Computed values

Within GGA-PBE, epsilon-Cu3Sn(100) [Pmmn, no. 59] (8.5 Å film) is found to have a density of states within about 0.2 eV of the Fermi level of 0.312 states/eV per atom. Within DFT-LDA, In4Te2SeS [Cm, no. 8] (remark: doubtful: it includes the strain energy of another functional's geometry) is found to have a formation energy of -0.37 eV/atom.